Zr<sub>3</sub>Ge<sub>2</sub> (space group P4/mbm)
functional: DFT-r2SCAN
mass density: 7.14 g/cm3
decomposition energy ΔE<sub>d</sub> (compound minus competing phases): -3 meV/atom
cohesive energy of the solid: 5.86 eV per atom
density of states at the Fermi level: 0.76 per eV per atom

Cs<sub>3</sub>Mn<sub>3</sub>InAsF<sub>9</sub> (space group C222)
functional: DFT-HSE06
mass density: 5.04 g/cm3
decomposition energy ΔE<sub>d</sub> (compound minus competing phases): 92 meV/atom

Cu<sub>7</sub>O<sub>3</sub> (space group P2/m)
functional: DFT-r2SCAN
mass density: 7.39 g/cm3
decomposition energy ΔE<sub>d</sub> (compound minus competing phases): 35 meV/atom
cohesive energy of the solid: 4.01 eV per atom
density of states at the Fermi level: 0.18 per eV per atom

Zn<sub>2</sub>OTe (space group Pna2<sub>1</sub>)
functional: r2SCAN+rVV10
mass density: 6.24 g/cm3
decomposition energy ΔE<sub>d</sub> (compound minus competing phases): 143 meV/atom
cohesive energy of the solid: 3.14 eV per atom

L12 Mn<sub>3</sub>Sb (space group Pm-3m)
functional: DFT-r2SCAN
mass density: 7.31 g/cm3
decomposition energy ΔE<sub>d</sub> (compound minus competing phases): 57 meV/atom
cohesive energy of the solid: 3.13 eV per atom
density of states at the Fermi level: 0.75 per eV per atom

In<sub>2</sub>S<sub>3</sub> (space group P-3m1)
functional: r2SCAN+rVV10
mass density: 4.58 g/cm3
cohesive energy of the solid: 3.67 eV per atom
lab value: In2S3 (I41/amd): cohesive energy = 3.45 eV per atom (heats of formation); In2S3 (β, I41/amd): density = 4.63 g/cm³ (300 K)

BaSrIn2Se5 (space group I4/mcm)
functional: DFT-r2SCAN
mass density: 5.02 g/cm3
decomposition energy ΔE<sub>d</sub> (compound minus competing phases): 229 meV/atom
cohesive energy of the solid: 3.65 eV per atom

AlTiSe<sub>3</sub> (space group P2<sub>1</sub>/m)
functional: r2SCAN+rVV10
mass density: 4.51 g/cm3
decomposition energy ΔE<sub>d</sub> (compound minus competing phases): 8 meV/atom
cohesive energy of the solid: 4.53 eV per atom
density of states at the Fermi level: 0.22 per eV per atom

BaSi<sub>6</sub>N<sub>8</sub> (space group Imm2)
functional: r2SCAN+rVV10
mass density: 3.88 g/cm3
decomposition energy ΔE<sub>d</sub> (compound minus competing phases): -16 meV/atom
cohesive energy of the solid: 6.01 eV per atom

SiSe<sub>4</sub> (space group Iba2)
functional: r2SCAN+rVV10
mass density: 3.92 g/cm3
cohesive energy of the solid: 3.34 eV per atom

Co<sub>3</sub>TiS<sub>5</sub> (space group P-3m1)
functional: r2SCAN+rVV10
mass density: 4.75 g/cm3
decomposition energy ΔE<sub>d</sub> (compound minus competing phases): 15 meV/atom
cohesive energy of the solid: 4.76 eV per atom
density of states at the Fermi level: 0.14 per eV per atom

CuAu<sub>2</sub>TiSe<sub>4</sub> (space group P2<sub>1</sub>/m)
functional: r2SCAN+rVV10
mass density: 7.76 g/cm3
decomposition energy ΔE<sub>d</sub> (compound minus competing phases): 48 meV/atom
cohesive energy of the solid: 3.95 eV per atom
density of states at the Fermi level: 0.15 per eV per atom

CrNiSi<sub>2</sub> (space group Pnnm)
functional: DFT-r2SCAN
mass density: 5.66 g/cm3
decomposition energy ΔE<sub>d</sub> (compound minus competing phases): 103 meV/atom
cohesive energy of the solid: 4.64 eV per atom
density of states at the Fermi level: 0.49 per eV per atom

Ta<sub>2</sub>ON<sub>2</sub> (space group Pca2<sub>1</sub>)
functional: DFT-r2SCAN
mass density: 11.79 g/cm3
decomposition energy ΔE<sub>d</sub> (compound minus competing phases): 45 meV/atom
cohesive energy of the solid: 7.47 eV per atom

LiBa2Sr2AlMo2O12 (space group I41/amd)
functional: DFT-r2SCAN
mass density: 5.82 g/cm3
decomposition energy ΔE<sub>d</sub> (compound minus competing phases): 11 meV/atom
cohesive energy of the solid: 5.75 eV per atom

Zn<sub>3</sub>Mo<sub>2</sub>N<sub>4</sub> (space group R3m), no spin
functional: DFT-r2SCAN
mass density: 7.47 g/cm3
cohesive energy of the solid: 4.23 eV per atom
density of states at the Fermi level: 0.084 per eV per atom